Calculated properties

According to r²SCAN ΔSCF on r²SCAN+rVV10 geometries, an F atom (in ClF, which has no bond to the surface; bonded to Cl; accepting an H bond from O) of reacted ClF3 (split into ClF (with no bond to the surface) and 2 × F (on Hf)) on amorphous HfO2 surface at a coverage of 6.7 OH per nm² (surface coverage 0.84 nm⁻²) (remark: not checked against measurements; one small patch, and a learned potential made the glass; other products may be lower; less sure, as electrons probably drifted into a level that the hole pulls down) has a ΔBE F 1s vs. gaseous ClF3 reference averaged over 3 F atoms bonded to Cl of -3.55 eV and a ΔEFS(F 1s) relative to the mean over 3 F atoms bonded to Cl in gaseous ClF3 of -1.73 eV.